When W diffusion along the coincidence interface of Ru(0001) with Ta-terminated WC-type TaN(0001) (matched at 16:13 surface cells, rotated by 13.9°, TaN strained by 2.2% and 2.2%) is calculated with r²SCAN (remark: this method missed its lab check; an idealized interface; metastable, as the host can rebuild around the defect), the ΔE_seg (reference: most stable solute site in bulk Ru, negative = segregation favored) is -0.12 eV.
When Cu diffusion along the coincidence interface of Ru(0001) with O-terminated α-quartz SiO2(0001) (matched at 13:4 surface cells, rotated by 13.9°, SiO2 strained by -0.9% and -0.9%) is calculated with r²SCAN (remark: this method missed its lab check; an idealized interface), the ΔE_seg (reference: most stable solute site in bulk Ru, negative = segregation favored) is -0.95 eV.
When Pt diffusion along the symmetric tilt grain boundary of hcp Ru with boundary plane (11-21) and tilt axis [1-100] is calculated with RPBE (remark: the same calculation in r2SCAN missed its lab check), the ΔE_seg (reference: most stable solute site in bulk Ru, negative = segregation favored) is -0.14 eV.